Crystal; Symmetry; System; Theory; Result; experiment
CaGa4; C2/m; -; r2SCAN; computed electronic band gap 0.00 eV; -
NaC6; R-3m, no. 166; -; r2SCAN+rVV10; net magnetization 0.00 Bohr magnetons per atom; -
LiPN2; I-42d; -; HSE06; computed electronic band gap 5.14 eV; -
half-Heusler MgPtSb (331) surface; -; -; r2SCAN+rVV10; specific surface energy 1.18 J/m²; -
WGe2; I4/mmm; -; r2SCAN+rVV10; formation energy 0.09 eV atom⁻¹; -
NaCl-type LaSb; -; -; PBE; formation energy -1.28 eV atom⁻¹; formation enthalpy -70.8 kcal/mol (NaCl type)
Y3Cu4Si4; Immm, no. 71; compare: mixture; LDA against the same mixture; formation energy with respect to competing phases (LDA) -5 meV/atom; -
H–Si(O)(O)–O–Si(CH2)–CH3 dimer under +0.5% strain; -; -; PBE; combined strain and steric hindrance energy 1.76 eV per dimer; -
Tl-1201 (TlSr2CuO5); P4/mmm, no. 123; -; r2SCAN; "density ρ 7.11 g/cm3; E_coh 4.44 eV atom⁻¹; DOS at E_F 0.32 per eV per atom"; -
Nb2WTc; Fm-3m, no. 225; -; r2SCAN+rVV10; formation energy -0.21 eV atom⁻¹; -
TlAlSe2; C2/m, no. 12; -; HSE06+D3; volume per atom 27.8 Å3/atom; -
sulvanite-type Cu3TaTe4; -; -; r2SCAN with spin-orbit coupling; "r2SCAN valence-band split-off energy 0.277 eV; r2SCAN spin splitting at the valence band maximum 1 meV; spin splitting at the bottom of the conduction band with the r2SCAN meta-GGA 54 meV; α_R (CBM, r2SCAN) 0.53 eV Å; fraction of the CBM spin texture along a single axis (r2SCAN) 50 %"; -
K2CdGeO4; I-4, no. 82; -; an optimally tuned hybrid (PBE-based); "optimally tuned α_SR 27.8 %; Wannier spread Ω of the orbital used for tuning 1.04 Å²"; -
Ra2ZnN2 (110) surface; I4/mmm, no. 139; -; HSE06, with the vacuum from r2SCAN+rVV10; "E_vac − E_VBM (HSE06) 2.92 eV; electron affinity (EA) from the HSE06 hybrid functional 1.86 eV"; -
Na3Sm2Er3Cl18; P-6; -; r2SCAN+rVV10; "density ρ 4.28 g/cm3; energy above the convex hull of competing phases 25 meV/atom"; -
NbReO6; P4, no. 75; -; HSE06; computed electronic band gap 2.11 eV; -